Within r²SCAN, an In atom (bonded to 6 O; to 5 O without the defect; 3.83 Å from the defect) at interstitial H (charge -1; as H on metal; nearest metals Ga at 1.7 Å, Zn at 1.8 Å, Zn at 2.1 Å, Zn at 3.3 Å and Ga at 3.7 Å) in amorphous InGaZnO4 of low density (5.53 g/cm³) (remark: not checked against measurements; a learned potential made the glass; usually not the lowest form at this charge; includes a lasting rearrangement of the glass; without the cell's charged background, about 0.2 eV higher per unit of positive charge; with the core hole its sign may differ) is found to have an In 1s binding energy shift in the initial-state approximation, relative to the In mean in the pristine film of -0.24 eV and an initial-state In 1s core-level shift (CLS) from the same atom's binding energy in the pristine structure of -0.27 eV. An In atom (bonded to 4 O and 2 H; to 6 O without the defect; 2.07 Å from the defect) at an O vacancy holding two H (charge 0; as two H on metals; the missing O was bonded to 2 In and 2 Zn; nearest metals Zn at 2.0 Å, In at 2.1 Å, In at 2.2 Å, Zn at 2.5 Å and Zn at 3.4 Å) in a-InGaZnO (In:Ga:Zn = 2:1:1) was studied in r²SCAN (remark: not checked against measurements; a learned potential made the glass; with the core hole its sign may differ), where its In 1s binding energy shift in the initial-state approximation, relative to the In mean in the pristine film equals 0.82 eV and its initial-state In 1s core-level shift (CLS) from the same atom's binding energy in the pristine structure equals 0.77 eV.